Computed values

SrGe2S3 (No. 164); SCAN; hole eff. mass (directional harmonic avg.): 0.260 m₀